Computed values

Task: estimate the r2SCAN+rVV10 result for the yttrium copper bromide YCu₂Br₆ (C2/m, monoclinic).
Answer: calculated density 4.74 g/cm³, formation energy with respect to competing phases 44 meV/atom, cohesive energy of the solid 3.52 eV per atom and electronic DOS g(EF) 0.44 per eV per atom

Task: estimate the PBE result for the barium lanthanum vanadium oxide Ba₂LaVO₆ (Cmc2₁, orthorhombic).
Answer: calculated density 4.93 g/cm³, formation energy with respect to competing phases 10 meV/atom and cohesive energy of the solid 6.19 eV per atom